Calculated properties

ordered Sn0.5Ge0.5Te (#62) | r2SCAN+rVV10 | average atomic basin volume of tin from Bader analysis: 26.3 Å³ | average atomic basin volume of germanium from Bader analysis: 27.6 Å³ | average atomic basin volume of tellurium from Bader analysis: 39.5 Å³
Pt2Au3 (#166) | DFT-r2SCAN (remark: metallic, and in good metals electrons carry most of the heat) | B/G: 5.42 | longitudinal wave velocity: 3.50 km/s | speed of sound (transverse waves): 1.35 km/s | mean acoustic wave velocity: 1.53 km/s | characteristic Debye temperature Θ: 178 K | κ_min: 0.53 W m-1 K-1
Sc2Ga (#194) | DFT-r2SCAN (remark: metallic, and in good metals electrons carry most of the heat) | B/G: 1.67 | longitudinal wave velocity: 5.66 km/s | speed of sound (transverse waves): 3.27 km/s | mean acoustic wave velocity: 3.63 km/s | characteristic Debye temperature Θ: 396 K | κ_min: 0.91 W m-1 K-1
Fe2GeO5 (Cmcm) | r2SCAN+U shifted to the HSE06 gap | n(0): 2.08 | ion-clamped dielectric constant: 4.34 | optical constant n at 589 nm: 2.16 | long-wavelength Δn: 0.040 | 589 nm birefringence: 0.054 | Abbe value: 18
Ba2PtZn6 (P-3m1) | DFT-r2SCAN | plasma frequency: 4.16 eV | root-mean-square Fermi velocity: 5.22 ×10⁵ m/s | ρ·λ: 16.2 ×10⁻¹⁶ Ω m² | minimum plasma energy ħω_p: 4.04 eV | largest principal value of ω_p: 4.41 eV | best-axis ρλ: 13.9 ×10⁻¹⁶ Ω m²
RbK2PdF6 (#14) | DFT-HSE06 | theoretical band-gap energy: 2.8 eV
YNiPdGe2 (#119) | DFT-r2SCAN | ε_2 at 3 eV excluding the intraband (Drude) term: 9.7 | ε_2 at 5 eV excluding the intraband (Drude) term: 9.0
Eu2NiMnO6 double perovskite | DFT-HSE06 | theoretical E_g (direct): 2.27 eV
SrLaCuSe2S (Cmcm) | r2SCAN+rVV10 | average Bader charge of Sr: 1.54 e | average Bader charge of La: 1.82 e | average Bader charge of Cu: 0.32 e | average Bader charge of Se: -1.20 e | average Bader charge of S: -1.27 e
NiPd5Pt2 (#139) | DFT-r2SCAN | distance to the convex hull: 44 meV per atom | cohesive energy of the solid: 4.58 eV per atom | density ρ: 13.92 g/cm^3 | formation energy with SOC: -0.018 eV per atom | DOS at the Fermi level (SOC included): 1.12 per eV per atom
Sc3Hf2Zr3 (#71) | DFT-r2SCAN | unscreened intraband plasma energy: 3.49 eV | minimum Drude plasma frequency over polarization directions: 3.04 eV | energy of the lowest plasmon mode: 15.50 eV | negative of the ratio of the real to the imaginary part of the permittivity at 633 nm: 0.46 | fraction of incident sunlight absorbed by an opaque specimen: 38 % | visible light transmittance of a 10 nm film: 32 %
Y2Zn2Te (#187) | DFT-r2SCAN | real part ε_1 of the complex permittivity for 633 nm light: 0.90 | imaginary part of the dielectric function at 633 nm: 6.3